Simulation summary

When ordered Al0.5Ga0.5N (space group #156) is calculated with r²SCAN, the atomic volume is 11 Å^3/atom.